Q: What does r²SCAN give for LiO₂Cl (Cmcm)?
A: The formation enthalpy is -0.74 eV per atom.

Q: What does PET-OMat-S (machine-learned potential) give for ordered Mg₀.₅Zn₀.₅O (P-3m1) (-0.5% uniaxial strain along [0001])?
A: The volume is 9.9 A^3/atom.

Task: estimate the PBEsol result for BaSrBr2I2 (Imma).
Answer: orientationally averaged electronic relative permittivity εr,∞ 4.244 and n∞ (orientational average) 2.060

Task: estimate the r²SCAN result for Ga2SbTe3Se (Cm).
Answer: N(E) within ~0.4 eV of EF 0.434 states/eV per atom and highest phonon frequency at q = 0 for the cell used in the calculation 248.4 cm-1